DFT results

We ran optB88-vdW on the (100) Mg7Sn surface (I4/mmm, No. 139) (8.9 Å film) (remark: doubtful: it includes the strain energy of another functional's geometry) and found that its γ_surf is 0.79 J/m².